Formula & Space group & Method & Volumetric mass density [g/cm³] & Energy above the convex hull of competing phases [meV per atom] & Cohesive energy per atom [eV/atom] & DOS(EF) [per eV per atom] \\
\hline
tetragonal Cd2Pd5Ti & I4/mmm & r2SCAN & 10.54 & 48 & 3.93 & 0.45 \\